{"formula": "Au2CdPbS4", "sg": "Pmn21", "xc": "PET-OMat-S (machine-learned potential)", "average volume per atom [Å³/atom]": 26.9}
{"formula": "WMo2Ru2", "sg": "I4mm", "xc": "PBEsol", "average volume per atom [Å³/atom]": 14.9}
{"formula": "Hf2FeIr3", "sg": "Cmmm", "case": "-0.75% uniaxial strain along [001]", "xc": "SevenNet-l3i5 (machine-learned potential)", "average volume per atom [Å³/atom]": 16.1}
{"formula": "TaAgGa2", "sg": "P4/mmm", "xc": "HSE06", "average volume per atom [Å³/atom]": 16.2}
{"formula": "CaNi3Si2", "sg": "P6/mmm", "xc": "r2SCAN", "average volume per atom [Å³/atom]": 13.8}
{"formula": "MnCoPt2Ni2", "sg": "P2", "xc": "PET-OMat-S (machine-learned potential)", "average volume per atom [Å³/atom]": 13.0}
{"formula": "MgPb3S4", "sg": "C2/m", "xc": "PBEsol", "average volume per atom [Å³/atom]": 23.7}
{"formula": "MgPd4Pt4", "sg": "I4/mmm", "xc": "PBEsol", "average volume per atom [Å³/atom]": 14.8}
{"formula": "EuPdRuGe2", "sg": "I-4m2", "xc": "MACE-MPA-0 (machine-learned potential)", "average volume per atom [Å³/atom]": 19.1}
{"formula": "AsSBr", "sg": "P-1", "xc": "rVV10", "average volume per atom [Å³/atom]": 25.9}
{"formula": "Au4AgSn", "sg": "C2/m", "xc": "r2SCAN", "average volume per atom [Å³/atom]": 18.4}
{"formula": "MgTi2O4", "sg": "Fd-3m", "xc": "GFN1-xTB (tight binding)", "average volume per atom [Å³/atom]": 9.2}